First-principles data

At the r²SCAN+rVV10 level, ScTbBr<sub>3</sub> [Pbam] shows a compression modulus of 19 GPa. At the r2SCAN meta-GGA level, BaBAsO<sub>5</sub> [P3<sub>1</sub>21] shows a compression modulus of 84 GPa.